Computed values

At the r2SCAN+D4 level, Na3Li(SO4)2·6H2O in R3c shows a mean atomic volume of 9.4 Å³/atom.